DFT results

Calculations on Y3Sb2As (Immm, No. 71) with GGA-PBE yield a mean distance from As to its 6 nearest neighbours of 2.973 Å.